DFT results

PBE0-D3(BJ)//ωB97X-D3(BJ) run on gaseous AsCl2(NHtBu), name: (tert-butylamino)dichloroarsine (remark: not checked against measurements; the ion is at best metastable) finished: adiabatic ionization energy (AIE) = 8.47 eV
B2GP-PLYP-D3(BJ)//ωB97X-D3(BJ) run on gaseous AlMe2(NiPr2), name: (diisopropylamido)dimethylaluminium (remark: not checked against measurements) finished: adiabatic ionization energy (AIE) = 7.23 eV
ωB97M-V//ωB97X-D3(BJ) run on gaseous InCl(Me-amd), name: chloro(N,N'-dimethylacetamidinato)indium (remark: not checked against measurements) finished: adiabatic ionization energy (AIE) = 6.36 eV
r2SCAN-D4//ωB97X-D3(BJ) run on gaseous SiClBrI2, name: bromochlorodiiodosilane (remark: not checked against measurements) finished: IE_ad (rearranged cation structure) = 9.20 eV, VEA = 0.55 eV, adiabatic electron affinity (EA_a) = 1.76 eV, VDE of the anion = 2.79 eV
ωB97M-V//ωB97X-D3(BJ) run on gaseous GeCl(NMe3), name: chloro(trimethylamine)germanium (remark: not checked against measurements) finished: adiabatic ionization energy (AIE) = 5.93 eV
CCSD(T)//ωB97X-D3(BJ) run on gaseous Ni(CO)4, name: tetracarbonylnickel (remark: a large triples correction) finished: adiabatic ionization energy (AIE) = 8.59 eV
CCSD(T)//ωB97X-D3(BJ) run on gaseous SiH2F, name: fluorosilyl radical finished: adiabatic ionization energy (AIE) = 8.05 eV, adiabatic electron affinity (EA_a) = 1.46 eV
r2SCAN-D4//ωB97X-D3(BJ) run on gaseous CoMe2, name: dimethylcobalt (remark: not checked against measurements) finished: adiabatic ionization energy (AIE) = 7.40 eV, VEA = 1.19 eV, adiabatic electron affinity (EA_a) = 1.53 eV, VDE of the anion = 1.54 eV
ωB97M-V//ωB97X-D3(BJ) run on gaseous SnH(thf), name: hydrido(tetrahydrofuran)tin (remark: not checked against measurements) finished: adiabatic ionization energy (AIE) = 5.71 eV
ωB97M-V//ωB97X-D3(BJ) run on gaseous GeCl3(NHtBu), name: (tert-butylamino)trichlorogermane (remark: not checked against measurements; the ion is at best metastable) finished: adiabatic ionization energy (AIE) = 8.78 eV
ωB97M-V//ωB97X-D3(BJ) run on gaseous SF2Br, name: bromodifluorosulfur finished: adiabatic ionization energy (AIE) = 7.98 eV
r2SCAN-D4//ωB97X-D3(BJ) run on gaseous GaHCl2, name: dichlorohydridogallium (remark: not checked against measurements) finished: adiabatic ionization energy (AIE) = 10.71 eV, VEA = 0.29 eV, adiabatic electron affinity (EA_a) = 1.39 eV, VDE of the anion = 2.55 eV
ωB97M-V//ωB97X-D3(BJ) run on gaseous CH2ClCHCl (remark: not checked against measurements) finished: adiabatic ionization energy (AIE) = 8.10 eV
B2GP-PLYP-D3(BJ)//ωB97X-D3(BJ) run on gaseous nBuOH, name: 1-butanol (remark: not checked against measurements) finished: IE_ad (rearranged cation structure) = 9.41 eV
ωB97M-V//ωB97X-D3(BJ) run on gaseous CHClCH (remark: not checked against measurements) finished: IE_ad (rearranged cation structure) = 7.86 eV
PBE0-D3(BJ)//ωB97X-D3(BJ) run on gaseous GaF2I, name: difluoroiodogallium (remark: not checked against measurements) finished: adiabatic ionization energy (AIE) = 10.33 eV, adiabatic electron affinity (EA_a) = 1.97 eV
ωB97M-V//ωB97X-D3(BJ) run on gaseous IrHCl3, name: trichlorohydridoiridium (remark: not checked against measurements) finished: adiabatic ionization energy (AIE) = 9.27 eV, VEA = 3.20 eV, adiabatic electron affinity (EA_a) = 3.59 eV, VDE of the anion = 3.81 eV
B2GP-PLYP-D3(BJ)//ωB97X-D3(BJ) run on gaseous CoOI2, name: diiodooxocobalt (remark: not checked against measurements; a ground state's spin is unsure) finished: IE_ad (rearranged cation structure) = 8.68 eV, adiabatic electron affinity (EA_a) = 4.55 eV
B2GP-PLYP-D3(BJ)//ωB97X-D3(BJ) run on gaseous PtI3, name: platinum triiodide (remark: not checked against measurements; a ground state's spin is unsure) finished: IE_ad (rearranged cation structure) = 8.81 eV
PBE0-D3(BJ)//ωB97X-D3(BJ) run on gaseous TiHCl2, name: dichlorohydridotitanium (remark: not checked against measurements; a ground state's spin is unsure) finished: adiabatic ionization energy (AIE) = 8.69 eV
ωB97M-V//ωB97X-D3(BJ) run on gaseous HfF4(NCMe), name: (acetonitrile)tetrafluorohafnium (remark: not checked against measurements) finished: IE_ad (rearranged cation structure) = 11.14 eV, adiabatic electron affinity (EA_a) = 0.72 eV, VDE of the anion = 2.79 eV
ωB97M-V//ωB97X-D3(BJ) run on gaseous SnF3(PH3), name: trifluoro(phosphine)tin (remark: not checked against measurements) finished: adiabatic ionization energy (AIE) = 7.70 eV
r2SCAN-D4//ωB97X-D3(BJ) run on gaseous BClBr, name: bromochloroboron finished: adiabatic ionization energy (AIE) = 7.36 eV
CCSD(T)//ωB97X-D3(BJ) run on gaseous MnO3, name: manganese trioxide (remark: not checked against measurements; a large triples correction; spin-contaminated) finished: IE_ad (rearranged cation structure) = 11.48 eV